- K2(N3)I (P4/mbm): HSE06 hybrid DFT calculated band gap 5.1 eV
- CaZnSn (#62): HSE06 hybrid DFT calculated band gap 0.0 eV
- PtIn6Ge2O9 (#225): HSE06 hybrid DFT calculated band gap 2.5 eV
- Ca8Mn6Ti2O23 (#25): HSE06 hybrid DFT calculated band gap 0.0 eV
- RbCe2Br8 (#2): HSE06 hybrid DFT calculated band gap 0.3 eV
- KTlZnCl6 (P312): r2SCAN+rVV10 calculated band gap 2.8 eV
- SrPaNbO6 (#163): HSE06 hybrid DFT calculated band gap 5.0 eV
- Co2V2O5(SeO3)2 (P21/m): HSE06 hybrid DFT calculated band gap 2.8 eV
- indium(III) selenide (In2Se3) (#167): HSE06 hybrid DFT calculated band gap 0.1 eV [lab value: In2Se3 (phase not stated): band gap = 1.36 eV]
- Fr2LiMoBr6 (Fm-3m): HSE06 hybrid DFT calculated band gap 3.0 eV
- Ca2CoTaO6 (#11): HSE06 hybrid DFT calculated band gap 3.1 eV
- K3Ca2PtO6 (C2/m): HSE06 hybrid DFT calculated band gap 1.0 eV
- RbCeCdTe3 (#63): HSE06 hybrid DFT calculated band gap 2.4 eV
- Sc(NH3)3Cl3 (#2): HSE06 hybrid DFT calculated band gap 5.8 eV
- ScSb3S6 (#11): HSE06 hybrid DFT calculated band gap 1.4 eV
- ThPa2Pu3P6 (#12): HSE06 hybrid DFT calculated band gap 0.0 eV
- LaRhTe (#194): r2SCAN meta-GGA calculated band gap 0.0 eV
- MgSe (P63/m): r2SCAN+rVV10 calculated band gap 3.5 eV [lab value: MgSe (zincblende, F-43m): band gap = 4.0 eV]
- Nd2ThPN5 (#140): HSE06 hybrid DFT (remark: 4f levels left out) calculated band gap 2.1 eV
- Sc4SnGeC (#63): HSE06 hybrid DFT calculated band gap 0.0 eV
- CsSmMnSe3 (#63): HSE06 hybrid DFT (remark: 4f levels left out) calculated band gap 2.9 eV
- RbNpSeS (R3m): r2SCAN+rVV10 calculated band gap 0.7 eV
- Y3Ag3Bi4 (#220): r2SCAN+rVV10 calculated band gap 0.7 eV
- Na3TlPa2Se6 (#12): r2SCAN+rVV10 calculated band gap 0.7 eV